First-principles data

With r²SCAN+rVV10, we obtain for AsH3 adsorbed on bare Si0.5Ge0.5(100), with buckled dimers (p(2×2)) (coverage 0.82 per nm², reacted: split into AsH2 (on Si) and H (on Si), 1 As-H bond opened) (remark: this method missed its lab check; one random arrangement of the alloy; other products may be lower) an energy change on reactive adsorption of the gas-phase molecule (negative if exothermic) of -1.94 eV.
With r²SCAN+rVV10, we obtain for SiH2Cl2 adsorbed on the bare a-Al2O3 surface (a = amorphous) (coverage 0.90 per nm², reacted: split into SiH2Cl (on O) and Cl (on Al), 1 Si-Cl bond opened) (remark: not checked against measurements; one small patch, and a learned potential made the glass; other products may be lower) an energy change on reactive adsorption of the gas-phase molecule (negative if exothermic) of -2.54 eV.
Calculations on CO2 adsorbed on the clean Ta(110) surface (coverage 0.81 per nm², reacted: split into CO (on Ta) and O (on Ta), 1 C-O bond opened) with r²SCAN+rVV10 (remark: this method missed its lab check; other products may be lower) yield an energy change on reactive adsorption of the gas-phase molecule (negative if exothermic) of -5.50 eV.
With RPBE-D3//r²SCAN+rVV10, we obtain for ClF3 adsorbed on amorphous HfO2 (F: 6.7 nm⁻²) (coverage 0.84 per nm², reacted: split into F2Cl (on Hf) and F (on Hf), 1 Cl-F bond opened) (remark: not checked against measurements; one small patch, and a learned potential made the glass; the surface is metastable, as it has a lower form; other products may be lower) an energy change on reactive adsorption of the gas-phase molecule (negative if exothermic) of -1.79 eV.
With rev-vdW-DF2//r²SCAN+rVV10, we obtain for WF6 adsorbed on fluorinated wurtzite ZnO(0001), with 5.6 bridging F per nm² (coverage 0.92 per nm², reacted: split into WF5 (on O and Zn) and F (on Zn), 1 W-F bond opened) (remark: not checked against measurements; the slab has an unscreened polarization field; other products may be lower) an energy change on reactive adsorption of the gas-phase molecule (negative if exothermic) of -1.47 eV.
Calculations on ClF3 on a Ge(100)-(2×1) slab whose dimers each hold one OH and one H, with all OH on the same side of the row (coverage 0.78 per nm², reacted: split into FCl (unbound) and 2 × F (on Ge), 2 Cl-F bonds opened) with RPBE-D3//r²SCAN+rVV10 (remark: not checked against measurements; other products may be lower) yield an energy change on reactive adsorption of the gas-phase molecule (negative if exothermic) of -4.72 eV.
With RPBE-D3//r²SCAN+rVV10, we obtain for SiH(NMe2)3 adsorbed on fluorinated anatase TiO2(101), with 5.2 terminal F and 5.2 bridging F per nm² (coverage 0.86 per nm², reacted: SiC6H19N3F (with F from the surface, unbound), 1 Si-H bond opened and 1 N-H bond formed) (remark: not checked against measurements; electrons probably enter the slab's conduction band, so it's sensitive to the cell and method; other products may be lower) an energy change on reactive adsorption of the gas-phase molecule (negative if exothermic) of -2.55 eV.
Calculations on acetylacetone (enol) adsorbed on bare Si(111), with adatoms and rest atoms (2×2) (coverage 0.65 per nm², reacted: split into C5H7O2 (on Si) and H (on Si), 1 O-H bond opened) with r²SCAN+rVV10 (remark: this method missed its lab check; other products may be lower) yield an energy change on reactive adsorption of the gas-phase molecule (negative if exothermic) of -2.59 eV.
With ωB97M-V//r²SCAN+rVV10, we obtain for HCOOH adsorbed on the hydroxylated (010) surface of β-Ga2O3 bearing 5.8 terminal OH/nm² and 5.8 bridging OH/nm² (coverage 0.73 per nm², reacted: split into CHO2 (on Ga) and H (on O), 1 O-H bond opened) (remark: not checked against measurements; other products may be lower) an energy change on reactive adsorption of the gas-phase molecule (negative if exothermic) of -1.32 eV.
With RPBE-D3//r²SCAN+rVV10, we obtain for EtOH adsorbed on bare tetragonal SrTiO3(001), SrO-ended (coverage 0.83 per nm², reacted: split into C2H5O (on Sr) and H (on O), 1 O-H bond opened) (remark: not checked against measurements; the real surface's reconstruction is left out) an energy change on reactive adsorption of the gas-phase molecule (negative if exothermic) of -1.56 eV.
With HSE06-D3//r²SCAN+rVV10, we obtain for SiH2Cl2 adsorbate on hydroxylated monoclinic ZrO2(-111) with surface densities of 2.3 nm⁻² terminal OH, 2.3 nm⁻² bridging OH and 2.3 nm⁻² H2O (coverage 0.75 per nm², reacted: split into SiH2 (on O) and 2 × Cl (on Zr), 2 Si-Cl bonds opened) (remark: not checked against measurements; other products may be lower) an energy change on reactive adsorption of the gas-phase molecule (negative if exothermic) of -2.19 eV.
With rev-vdW-DF2//r²SCAN+rVV10, we obtain for HNMe2 adsorbed on AlN(0001), with OH on three in four of the top Al atoms and H2O on the rest (coverage 1.00 per nm², reacted: C2H8N (with H from the surface, unbound)) (remark: not checked against measurements; the slab has an unscreened polarization field; the surface is metastable, as it has a lower form; other products may be lower) an energy change on reactive adsorption of the gas-phase molecule (negative if exothermic) of -1.07 eV.
Calculations on MoF6/hydroxylated bixbyite In2O3(111), bridging OH density 3.4 nm⁻² (coverage 0.56 per nm², reacted: split into MoOF5 (with O from the surface, on In) and F (on In), 1 Mo-F bond opened) with ωB97M-V//r²SCAN+rVV10 (remark: not checked against measurements; other products may be lower) yield an energy change on reactive adsorption of the gas-phase molecule (negative if exothermic) of -3.46 eV.
Calculations on SiMe3Cl adsorbed on GaN(0001), with H on three in four of the top Ga atoms (coverage 0.95 per nm², reacted: split into SiC3H9 (on H) and Cl (on Ga), 1 Si-Cl bond opened) with RPBE-D3//r²SCAN+rVV10 (remark: not checked against measurements; the slab has an unscreened polarization field; other products may be lower) yield an energy change on reactive adsorption of the gas-phase molecule (negative if exothermic) of -1.15 eV.
With vdW-DF2, we obtain for HBr adsorbed on bare TaC(100) (coverage 0.78 per nm², reacted: split into Br (on Ta) and H (on Ta), 1 Br-H bond opened) (remark: the same calculation in r2SCAN+rVV10 missed its lab check) an energy change on reactive adsorption of the gas-phase molecule (negative if exothermic) of -1.85 eV.
Calculations on SiF4 adsorbed on the clean Ti(0001) surface (coverage 0.84 per nm², reacted: split into SiF3 (on Ti) and F (on Ti), 1 Si-F bond opened) with vdW-DF2 (remark: the same calculation in r2SCAN+rVV10 missed its lab check; other products may be lower) yield an energy change on reactive adsorption of the gas-phase molecule (negative if exothermic) of -2.85 eV.
Calculations on TiCp(NMe2)3 adsorbed on bare C54-TiSi2(001) (coverage 0.64 per nm², reacted: split into TiC6H18N3 (on Si and Ti) and C5H5 (on Ti), 5 Ti-C bonds opened and 1 Ti-H bond formed) with r²SCAN+rVV10 (remark: not checked against measurements; the thin slab distorts; the surface is metastable, as it has a lower form; other products may be lower) yield an energy change on reactive adsorption of the gas-phase molecule (negative if exothermic) of -2.53 eV.
With r²SCAN+rVV10, we obtain for WF6 precursor or reactant on an unpassivated β-Si3N4(10-10) surface (coverage 0.76 per nm², reacted: split into WF4 (on N) and 2 × F (on Si), 2 W-F bonds opened) (remark: not checked against measurements; other products may be lower) an energy change on reactive adsorption of the gas-phase molecule (negative if exothermic) of -7.28 eV.
With rev-vdW-DF2, we obtain for SiBr4 on a distorted clean cubic TaN(100) surface (coverage 0.65 per nm², reacted: split into SiBr2 (on N and Ta) and 2 × Br (on Ta), 2 Br-Si bonds opened) (remark: the same calculation in r2SCAN+rVV10 missed its lab check; the thin slab distorts; the surface is metastable, as it has a lower form; other products may be lower) an energy change on reactive adsorption of the gas-phase molecule (negative if exothermic) of -4.38 eV.
With r²SCAN+rVV10, we obtain for InMe3 adsorbed on Pt(111), with a quarter layer of O in fcc hollows (2×2) (coverage 0.94 per nm², reacted: split into InCH3 (on O and Pt), CH3 (on Pt) and CH3 (on O), 2 In-C bonds opened) (remark: not checked against measurements; other products may be lower) an energy change on reactive adsorption of the gas-phase molecule (negative if exothermic) of -4.26 eV.
With rev-vdW-DF2, we obtain for O3 on clean RuO2(110) (coverage 0.85 per nm², reacted: split into O2 (on Ru) and O (on Ru), 1 O-O bond opened) (remark: the same calculation in r2SCAN+rVV10 missed its lab check; other products may be lower) an energy change on reactive adsorption of the gas-phase molecule (negative if exothermic) of -3.81 eV.
With RPBE-D3//r²SCAN+rVV10, we obtain for SiHCl3 on clean InP(110) (coverage 0.68 per nm², reacted: split into SiHCl2 (on P) and Cl (on In), 1 Si-Cl bond opened) (remark: the same calculation in r2SCAN+rVV10 missed its lab check; other products may be lower) an energy change on reactive adsorption of the gas-phase molecule (negative if exothermic) of -1.25 eV.
With ωB97M-V//r²SCAN+rVV10, we obtain for hexafluorobutadiene adsorbed on bare bixbyite Y2O3(111) (coverage 0.52 per nm², reacted: split into 2 × F (on Y) and C4F4 (on O and Y), 2 C-F bonds opened) (remark: not checked against measurements; other products may be lower) an energy change on reactive adsorption of the gas-phase molecule (negative if exothermic) of -6.71 eV.
With r²SCAN+rVV10, we obtain for CO on the α-cristobalite SiO2(101) facet with 4.9 NH2 moieties per nm² (coverage 0.61 per nm², reacted: CH2NO (with NH2 from the surface, on Si)) (remark: not checked against measurements; the surface is metastable, as it has a lower form; other products may be lower) an energy change on reactive adsorption of the gas-phase molecule (negative if exothermic) of -0.64 eV.